DFT results

We ran r²SCAN on r²SCAN+rVV10 geometries on a Cl atom (bonded to Ge; one of 2 alike) of gaseous germanium dichloride (GeCl2) (isolated molecule) and found that its net Bader charge of the chlorine atom in the ground state is -0.55 e and its Bader charge on Cl in the core-hole state, including the charge of the hole is 0.13 e.
When the ligand transfer F* + AlCl(CH3)2 → CH3* + AlFCl(CH3), which hands CH3 to a top Si atom (originally bonded to 3 O and 1 F) on α-cristobalite SiO2(101) at a surface fluorine density of 4.9 nm⁻² (1.63 nm² cell) is calculated with r²SCAN+rVV10, the C-Si separation at the saddle point (bond formed in the reaction) is 2.15 Å, the Al-F separation at the saddle point (bond formed in the reaction) is 1.81 Å, the Al-C separation at the saddle point (bond broken in the reaction) is 2.08 Å, the F-Si separation at the saddle point (bond broken in the reaction) is 1.78 Å and the lower bound on the imaginary frequency of the first-order saddle point is 29 cm⁻¹.
We ran LDA on AP-stacked bilayer ZrSe2 along the sliding path from AbC AcB to AbC BaC (at -4% biaxial strain, sites lettered from the bottom, anions in capitals) (remark: not checked against measurements) and found that its fixed lattice constant (a = (1 + ε)a_monolayer at the applied strain ε) is 3.561 Å, its monolayer (1L) 2D stiffness C11 is 50.3 N/m and its monolayer (1L) 2D stiffness C12 is 7.7 N/m.
When an O atom (bonded to 2 In and 1 Ga; 2.74 Å from the defect) at interstitial H (charge -1; as H on metal; nearest metals Zn at 1.6 Å, In at 2.0 Å, Ga at 2.9 Å, Ga at 3.1 Å and In at 3.3 Å) in amorphous InGaZnO4 with a low mass density of 5.24 g cm⁻³ is calculated with HSE06 on r²SCAN geometries (remark: such values missed their lab check; a learned potential made the glass; usually not the lowest form at this charge), the ¹⁷O NMR quadrupolar coupling parameter C_Q is 5.43 MHz.
When C on O's site next to N on O's site in alpha-Al2O3 [R-3c] (charge +2, spin 1/2, about C1 symmetry) is calculated with DD-PBE0 on HSE06 geometries, the total spin population on the Al atoms is 0.14 electrons, the total spin population on the C atoms is 0.55 electrons, the total spin population on the N atoms is 0.14 electrons and the total spin population on the O atoms is 0.17 electrons.
When H2S adsorbed on fluorinated β-Ga2O3(010), with 2.9 terminal F and 8.7 bridging F per nm² (coverage 0.73 per nm², intact) is calculated with RPA+rSE@PBEsol//r²SCAN+rVV10 (remark: not checked against measurements; the surface is metastable, as it has a lower form), the binding energy to the surface (negative if bound) is -1.11 eV.
We ran PBEsol on r²SCAN geometries on one impact of a neutral 25 eV Cl atom on pristine (-111) facet of m-HfO2 (incident along the normal, aimed at a point 0.1 Å from the highest Hf atom, on a line that passes 1.69 Å from O at the top and 0.10 Å from Hf 0.9 Å below the top, slab at 0 K, at the moment of the greatest force on the projectile) (remark: not checked against measurements; one trajectory, not a mean) and found that its system potential energy measured from that of the unperturbed target and the free projectile is 19.74 eV.
We ran B2GP-PLYP-D3(BJ)//ωB97X-D3(BJ) on the gas-phase ion-pair process e⁻ + SnH(SiH3) → SnH⁺ + SiH3⁻ + e⁻ (remark: not checked against measurements) and found that its thermochemical threshold E_th(0 K) is 8.21 eV.
We ran LC-ωPBE on a Si dangling bond (backed by two N and one O) near the interface of Si4O5N2 on Si(001) (1.9 Å into the amorphous Si4O5N2 from interface 1, total charge 0, reaction: Si• + H2O → Si-OH + H) (remark: one path at one site in one model; an end point may not be fully relaxed; more than one step, with one saddle converged; not checked against measurements) and found that its saddle-point energy relative to the neutral dangling bond and H2O at infinite separation is 0.61 eV.
When COOH/Pt(111) is calculated with RPBE//rev-vdW-DF2 (remark: the same calculation in rev-vdW-DF2 missed its lab check), the E_f [H2O(g)/CH4(g)/H2(g) reference] is 2.22 eV.
When gaseous AgMe⁻ (doublet, anion of: methylsilver) is calculated with ωB97X-D3(BJ), the Ag-C internuclear distance is 2.169 Å.
When an O atom (of a hydroxyl; neighbours Zn at 2.06 Å (which has 4 O), In at 2.30 Å (6 O), In at 2.37 Å (6 O); H at 0.970 Å; 0.97 Å from the defect) at interstitial H (charge -1; as a hydroxyl; nearest metals Zn at 2.7 Å, In at 2.7 Å, In at 2.8 Å, Zn at 2.8 Å and In at 3.0 Å) in In-Zn-O in the amorphous phase (In:Zn at. ratio 1:1) is calculated with LAK on r²SCAN geometries (remark: such values missed their lab check; a learned potential made the glass; it may ionize in a larger cell; metals trap two of the electrons, and in HSE06 such forms are almost never as stable as charge +1; includes a lasting rearrangement of the glass), the ¹⁷O NMR quadrupolar coupling parameter C_Q is -6.77 MHz and the electric field gradient asymmetry parameter is 0.17.
We ran HSE on orthorhombic TiNiSi (r2SCAN structure, axes b < a < c) and found that its mean Fermi velocity v_F is 3.27 ×10⁵ m/s.
We ran GGA-PBEsol on O at the (11-22)[1-100] symmetric tilt grain boundary of hcp Ru (one solute atom per 0.95 nm²) (remark: only its sign in r2SCAN was checked against measurements) and found that its Δ(2γ_int) per solute atom in the Rice-Wang model, solute in the as-cleaved position (negative = embrittling) is -3.74 eV.
We ran HSE06 on r²SCAN+rVV10 geometries on Ta-doped 2H-WSe2 (P63/mmc) with 4.17% of W sites substituted (6.7×10²⁰ cm⁻³) (bulk layered crystal, periodic array of neutral dopants, at the undoped r2SCAN+rVV10 lattice, no spin-orbit coupling) (remark: this method missed its lab check) and found that its conductivity effective mass of the undoped host with the same number of holes in the rigid-band model is 0.778 mₑ and its unscreened plasma energy of the undoped host in the rigid-band approximation at the same hole concentration is 1.09 eV.
When an In atom (with a share of the trapped electrons; neighbours O at 2.16, 2.26, 2.28, 2.34 and 2.65 Å; nearest metal Ga at 2.59 Å; 4.85 Å from the defect) at interstitial H (charge -1; as a hydroxyl; nearest metals Zn at 2.3 Å, Ga at 2.5 Å, Ga at 2.5 Å, Zn at 2.6 Å and Zn at 2.8 Å) in amorphous In-Ga-Zn-O (In:Ga:Zn = 2:1:2) is calculated with HSE06 on r²SCAN geometries (remark: such values missed their lab check, which had only other elements; a learned potential made the glass; metals trap two of the electrons, and in HSE06 such forms are almost never as stable as charge +1; the sign means little, as η is near 1), the quadrupole coupling constant C_Q of ¹¹⁵In is 286 MHz and the electric field gradient asymmetry parameter is 0.94.